B3LYP-D4/C-PCM predicts that aqueous acid attack by H3O⁺ on cluster-modeled SnO2 (Sn(OH)2F-OSn(OH)3) with hydrolytic Sn-O bond rupture (1 M etchant, +3 explicit H2O, hydrolytic cleavage) (remark: this method missed its lab check; the metal has fewer neighbors than in many solids, so may react far more easily than its film; the metal may hold too few waters; ωB97M-V's barriers on metals are below measured ones; forms with a further bridge, which can be much lower, were left out) has a Gibbs energy rise at 25 °C (between the two points that set ωB97M-V's barrier) of 50.4 kJ/mol.
PBEsol on rescaled r2SCAN geometries predicts that a suspended (100)-oriented film, 0.43 nm in thickness, of W2N (ditungsten nitride) [I41/amd, tetragonal] (2-monolayer film, J ∥ [010], 300 K) (remark: not checked against measurements) has a ballistic conductance per width of 6.50 G₀/nm, a ballistic conductance per cross-sectional area of 1.18 ×10¹⁵ S/m², a ratio to the bulk's ballistic conductance per area of 1.28 and a ratio to the bulk's conductivity (at the same constant relaxation time) of 1.16.
r2SCAN+rVV10//rev-vdW-DF2 gives the elementary step Si2H6(ads) + F(ads) → SiH3SiH2(ads) + HF(ads) on C54-TiSi2(111) (Si termination) precovered with 15.4 F nm⁻² (cell cross-section 1.36 nm^2) (remark: the same calculation in rev-vdW-DF2 missed its lab check on clean surfaces' barriers; the layer has a lower arrangement that the search missed; the surface itself rearranges; the layer rearranges into a lower form than its reference; may include a further rebuilding of the surface; it binds differently on the clean surface) an energy of the transition state less that on the clean surface, both relative to the gas of 0.44 eV.
HSE06+D3(BJ) gives an O vacancy near the interface of amorphous Al2O3 on SnO(001) (0.8 Å into the amorphous Al2O3 from interface 2, at a site bonded to 2 Al) (remark: one site in one model; this method missed its lab check) an isotropic Al-27 hyperfine coupling of the atom with the most spin (charge state +1) of 525.9 MHz.